First-principles data

When an interstitial N2 in amorphous InGaZnO_x (In:Ga:Zn = 4:2:3) (E_F = E_CBM, with respect to N2(g), site bordering a void, geometry at charge 0: N2 molecule, both N atoms without metal bonds) is calculated with DD-PBE0 (remark: a learned potential made the glass; not checked against measurements; without dispersion; one site in one model), the formation energy (charge 0) is 1.80 eV.
When the gas-phase reaction CH3C(CH3)C(CH3)CH3 → dmbd + H2 (dmbd: 2,3-dimethylbutadiene) is calculated with PBE0-D3(BJ) (remark: the same calculation in ωB97M-V missed its lab check on main-group barriers), the activation enthalpy at 298 K (one step) is 247.6 kJ/mol and the activation entropy at 298 K and 1 bar (one step) is -17 J/(mol K).
We ran r2SCAN with semicore states on an O atom (bonded to 2 In, 1 Ga and 2 Zn at 1.97 to 2.60 Å) in amorphous InGaZnO_x (In/Ga/Zn molar ratio 2/2/1) (quenched, defect-free, sample ID 3) (remark: such values missed their lab check; a learned potential made the glass) and found that its quadrupole coupling C_Q of ¹⁷O is -2.45 MHz.
When gaseous V(NH2)2⁻ (quintet, anion of: diamidovanadium) is calculated with B2GP-PLYP-D3(BJ)//ωB97X-D3(BJ) (remark: the triplet is spin-contaminated, so the true gap may differ much; a ground state's spin is unsure; the ion may have a lower form), the electronic energy of the triplet relative to the quintet is 0.08 eV.
When an ordered monolayer of the phosphonic acid C18H39O3P (R-PO(OH)2 → RPO3H* + ½ H2, R = octadecyl) on clean Ta(110) (areal density 5.21 nm⁻², 2-molecule supercell) is calculated with r2SCAN+rVV10 on rev-vdW-DF2 geometries (remark: not checked against measurements), the reaction energy per molecule (from the uncoated surface and the gas, negative if favourable) is -4.65 eV and the work function of the uncoated surface is 5.00 eV.
When an O atom (bonded to 2 Ga and 2 Zn at 1.86 to 2.15 Å) in amorphous-phase InGaZnO4 (quenched, defect-free, sample ID 1) is calculated with HSE06 on r2SCAN geometries (remark: such values missed their lab check; a learned potential made the glass), the quadrupole coupling C_Q of ¹⁷O is -3.29 MHz.
We ran r2SCAN on r2SCAN+rVV10 geometries on a C atom (bonded to H, 2 C and Ir; C-C 1.43 to 1.44 Å, C-Ir 2.11 Å; one of 2 alike) of gaseous (1,3-cyclohexadiene)(methylcyclopentadienyl)iridium (Ir(MeCp)(chd)) (in the isolated-molecule limit) and found that its Bader charge of C (ground state) is -0.18 e and its Bader charge of C (with the core hole, counting its charge) is -1.20 e.
We ran harmonic transition-state theory on r2SCAN+rVV10//rev-vdW-DF2 on the reaction RhCp(CO)2* → Rh(CO)2* + (Cp)* on Rh(111) precovered with 5.1 H per nm² (1.57 nm² of surface per periodic cell) (remark: the same calculation in rev-vdW-DF2 missed its lab check on clean surfaces' barriers; only an estimate, as no saddle converged; the slab's lower magnetic state isn't used; may be too fast, as any rise to the separated fragments isn't counted; DFT didn't follow the whole path) and found that its log10 of the forward rate constant in s⁻¹ (200 °C) is 8.1, its log10 of the forward rate constant in s⁻¹ (300 °C) is 8.9, its log10 of the forward rate constant in s⁻¹ (400 °C) is 9.5 and its log10 of the reaction probability per collision from the gas (300 °C, if the layer doesn't block it) is 0.0.
When (Y, F) co-doped rutile TiO2 with 2 Y replacing Ti and 2 F replacing O in 8 formula units (most stable configuration found, fully relaxed cell, P1 symmetry) is calculated with DD-PBE0 on r2SCAN+rVV10 geometries (remark: not checked against measurements; the rutile cell is partly reconstructed), the theoretical band gap is 4.47 eV.
We ran r²SCAN on an O atom (bonded to 2 Ga and 1 Zn; 2.51 Å from the defect) at an O vacancy (charge 0; the missing O was bonded to 3 Ga; nearest metals Ga at 1.6 Å, Ga at 1.7 Å, Ga at 2.4 Å, Ga at 2.8 Å and Zn at 3.1 Å) in amorphous oxide of Ga and Zn in the atomic ratio 2:1 (remark: such values missed their lab check; a learned potential made the glass; includes a lasting rearrangement of the glass) and found that its quadrupole coupling C_Q of ¹⁷O is 5.62 MHz and its field-gradient asymmetry η is 0.35.
We ran r2SCAN+rVV10 on the tetragonal (P42/nmc) phase of HfO2 doped with Y on 6.25% of cation sites, with 1.56% of the O sites vacant for charge compensation (epitaxial constraint: polar phase (001), biaxial strain +1%, orientation of lowest energy for this phase, 1 SQS, Hf30Y2O63) (remark: this method missed its lab check; the tetragonal cell is distorted, and is tetragonal only on average) and found that its mean static permittivity (at fixed strain) is 30.3, its static permittivity normal to the film (at fixed strain, with its fourfold axis in the film's plane) is 30.3, its lowest principal static permittivity (at fixed strain) is 17.1, its middle principal static permittivity (at fixed strain) is 28.0 and its highest principal static permittivity (at fixed strain) is 45.9.
When the reaction [C2H5S]* + HfCp(NMe2)3 → NMe2* + [C2H5S]Hf(C5H5)(NMe2)2 (HfCp(NMe2)3 = (cyclopentadienyl)tris(dimethylamido)hafnium) at a full inhibitor layer of ethanethiol (bound by EtSH → C2H5S* + ½ H2; 6.3 per nm²), less one molecule per cell, on clean Ru(0001) (cell footprint 1.57 nm²) is calculated with rev-vdW-DF2//r2SCAN+rVV10 (remark: not checked against measurements; from a constrained structure, not a true saddle), the transition-state energy (relative to the separated reactants) is 4.04 eV and the activation barrier (from the adsorbed state) is 4.63 eV.
We ran r2SCAN+rVV10//rev-vdW-DF2 on the reaction CH2N* → HCN* + H* on Si-terminated hexagonal MoSi2(10-11) (remark: not checked against measurements) and found that its reaction energy (each species adsorbed separately) is -0.24 eV.
We ran scalar-relativistic r2SCAN on the In + Xe system (two neutral atoms in free space) (lowest-energy electronic solution found) and found that its highest occupied orbital energy (0.8 Å apart) is -3.02 eV, its highest occupied orbital energy (0.9 Å apart) is -2.25 eV, its highest occupied orbital energy (1 Å apart) is -2.17 eV, its highest occupied orbital energy (1.1 Å apart) is -2.35 eV, its highest occupied orbital energy (1.2 Å apart) is -2.50 eV and its highest occupied orbital energy (1.3 Å apart) is -2.60 eV.
We ran PBEsol + Boltzmann transport with a constant mean free path on half-Heusler MgCuSn (r²SCAN geometry) (remark: the same calculation in r2SCAN missed its lab check) and found that its ordinary weak-field Hall coefficient at 295 K (negative if electron-like) is 1.88 ×10⁻¹⁰ m³/C.
We ran r²SCAN on the 12 O atoms (those within 4 Å of the defect) at an O vacancy holding one H (charge +1; as H on metal; the missing O was bonded to 3 In; nearest metals In at 2.1 Å, In at 2.3 Å, In at 3.1 Å, In at 3.7 Å and In at 3.9 Å) in amorphous In2O3 (remark: not checked against measurements; a learned potential made the glass; includes a lasting rearrangement of the glass; without the cell's charged background, about 0.2 eV higher per unit of positive charge) and found that its mean initial-state O 1s binding-energy shift (relative to the same atoms without the defect) is -0.03 eV.